Simulation summary

HSE06 on r²SCAN geometries predicts that an O atom (bonded to 1 In, 1 Ga and 1 Zn; 3.20 Å from the defect) at interstitial H (charge -1; as H on metal; nearest metals Zn at 1.7 Å, In at 1.9 Å, Zn at 2.9 Å, In at 2.9 Å and In at 3.4 Å) in low-density amorphous structure of InGaZnO$_4$ at 5.53 grams per cubic centimetre (remark: such values missed their lab check; a learned potential made the glass; usually not the lowest form at this charge) has a quadrupole coupling C_Q of ¹⁷O of 5.51 MHz.